compound  symmetry  system  functional  average coefficient of linear thermal expansion between 300 K and 1200 K from MD simulations using a universal machine-learning potential [×10⁻⁶ K⁻¹]  axial CTE anisotropy α_max − α_min (300–1200 K, universal MLIP MD) [×10⁻⁶ K⁻¹]
YCuGe  P63/mmc  temperature: 1200  PET-MAD  11.7  16.1
rhombohedral Zr₇B₁₀N₂  R-3m  temperature: 1200  PET-MAD  8.4  0.8
cubic BaRh₄Sb₁₂  Im-3  temperature: 1200  PET-MAD  10.0  0.0
hexagonal Ti₂AlB₂  P-6m2  temperature: 1200  PET-MAD  10.9  2.4
rhombohedral Co₃OsSb₁₂  R-3  temperature: 1200  PET-MAD  9.6  1.3